First-principles data

formula	space group	case	theory	result
Ta₄WCr	P4/mmm	-	PBEsol	density of electronic states g(E) within roughly 0.4 eV on either side of the Fermi level 1.031 states/eV per atom
UScS₃	Cmcm	yttrium-for-scandium substitution, 1 out of 6	PBEsol	density of electronic states g(E) within roughly 0.4 eV on either side of the Fermi level 1.319 states/eV per atom; spin polarization near the Fermi level 79.42 %; total magnetic moment per cell 14.63 Bohr magnetons; max. atomic spin moment m_s 2.031 Bohr magnetons
La₂AlSi	Amm2	neutral native aluminum interstitial, 48-atom host supercell	LDA	density of electronic states g(E) within roughly 0.4 eV on either side of the Fermi level 0.809 states/eV per atom
Y₈GeAs₄S₃	R3̄m	neutral arsenic-on-sulfur antisite defect, 32-atom host supercell	r2SCAN	density of electronic states g(E) within roughly 0.4 eV on either side of the Fermi level 0.192 states/eV per atom